Computed values

We ran DFT (r2SCAN) on CaTb<sub>3</sub>Mn<sub>4</sub>O<sub>12</sub> [No. 6] (remark: 4f moments left out) and found that its lowest energy among non-FM spin configurations, referenced to FM is 48 meV per magnetic atom.

When orthorhombic CaVO<sub>3</sub> is calculated with hybrid DFT (HSE06), the lowest energy among non-FM spin configurations, referenced to FM is -22 meV per magnetic atom.